Computed values

Crystal  System  Method  Remark  Initial-state indium 1s core-electron binding energy minus its mean value in the film without defects [eV]  Initial-state In 1s core-level binding energy shift relative to the same atom in the defect-free structure [eV]
amorphous InGaZnO4 of low density (4.75 g/cm³)  In atom (bonded to 5 O; 3.92 Å from the defect) at an O vacancy holding one H (charge -1; as H on metal; the missing O was bonded to 3 In; nearest metals In at 2.0 Å, In at 2.6 Å, In at 2.9 Å, Zn at 3.1 Å and In at 3.6 Å)  r²SCAN  not checked against measurements; a learned potential made the glass; metals trap two of the electrons, and in HSE06 such forms are almost never as stable as charge +1; without the cell's charged background, about 0.2 eV higher per unit of positive charge; with the core hole its sign may differ  -0.04  0.30